Computed values

crystal & system & functional & remark & initial-state Ga 1s binding-energy shift (relative to its element's mean in the defect-free film) [eV] & initial-state Ga 1s binding-energy shift (relative to the same atom without the defect) [eV] \\
\hline
amorphous InGaZnO4 (cooled at 270 K/ps) & Ga atom (bonded to 4 O; 3.04 Å from the defect) at interstitial H (charge -1; as H on metal; nearest metals Zn at 1.7 Å, In at 1.9 Å, Zn at 2.6 Å, Ga at 2.8 Å and Ga at 3.0 Å) & r2SCAN meta-GGA & not checked against measurements; a learned potential made the glass; usually not the lowest form at this charge; without the cell's charged background, about 0.2 eV higher per unit of positive charge; with the core hole its sign may differ & 0.00 & -0.09 \\